- a-InZnO (In:Zn = 5:1), In atom (bonded to 4 O at 2.04 to 2.17 Å), pristine structure from quench run 4: r²SCAN (remark: such values missed their lab check, which had only other elements; a learned potential made the glass) nuclear quadrupole interaction constant C_Q(¹¹⁵In) -311 MHz, asymmetry parameter of the nuclear quadrupole interaction 0.34
- amorphous In-Zn oxide (In:Zn = 2:1), In atom (bonded to 5 O; to 6 O without the defect; 3.66 Å from the defect) at an O vacancy (charge 0; the missing O was bonded to 3 In and 1 Zn; nearest metals In at 1.6 Å, Zn at 1.8 Å, In at 2.0 Å, In at 2.9 Å and In at 3.7 Å): r²SCAN (remark: such values missed their lab check, which had only other elements; a learned potential made the glass; includes a lasting rearrangement of the glass) nuclear quadrupole interaction constant C_Q(¹¹⁵In) -91 MHz, asymmetry parameter of the nuclear quadrupole interaction 0.25